Simulation summary

r2SCAN predicts that Ca3Pt2Zn3 (Pnma) has an average QTAIM atomic volume of Ca of 14.8 Å3, an average QTAIM atomic volume of Pt of 31.3 Å3 and an average QTAIM atomic volume of Zn of 22.1 Å3.
r2SCAN gives Rh3SiY2 (R-3m) a plasma energy ħω_p of 4.48 eV, a Fermi velocity v_F (rms) of 5.18 ×10⁵ m/s, a ρ_0 × λ of 13.4 ×10⁻¹⁶ Ω m², a plasma frequency along the direction where it is lowest of 3.56 eV, a largest principal value of ω_p of 5.89 eV and a best-axis ρλ of 8.16 ×10⁻¹⁶ Ω m².
r2SCAN gives Sn6SrY (P4/mmm) a reflectance at 450 nm of 71 %, a reflectance at 550 nm of 78 %, a reflectance at 633 nm of 79 % and a reflectance at 650 nm of 80 %.
r2SCAN predicts that CaRhIn (P-62m) has a number of electrons in occupied 4d states per Rh atom of 8.8, a barycentre of the filled part of the Rh 4d band referenced to the Fermi energy of -1.83 eV, a number of electrons in occupied 5s states per In atom of 1.3, a barycentre of the filled part of the In 5s band referenced to the Fermi energy of -5.76 eV, a number of electrons in occupied 5p states per In atom of 2.2 and a barycentre of the filled part of the In 5p band referenced to the Fermi energy of -2.58 eV.
r2SCAN gives Ni2Rh3 (C2/m) a shortest Rh–Rh distance of 2.57 Å, a shortest Ni–Ni distance of 2.58 Å and a nearest-neighbour Ni–Rh distance of 2.59 Å.
r2SCAN+rVV10 predicts that Ba2S6ScZr (P21/c) has an average partial charge on barium by Bader partitioning of 1.54 e, an average partial charge on scandium by Bader partitioning of 1.86 e, an average partial charge on zirconium by Bader partitioning of 2.21 e and an average partial charge on sulfur by Bader partitioning of -1.19 e.
r2SCAN gives Gd3Pt4 (R-3) an average partial charge on gadolinium by Bader partitioning of 1.65 e and an average partial charge on platinum by Bader partitioning of -1.24 e.
r2SCAN predicts that Mg2Rh3Ti (P4/mmm) has a Ti 3d PDOS at E_F (states/eV/Ti atom) of 0.35 and a Rh 4d PDOS at E_F (states/eV/Rh atom) of 0.34.